DFT results

HSE06 predicts that MnSiO₄ in I4₁md, tetragonal has an average volume per atom of 8.4 Å³ per atom.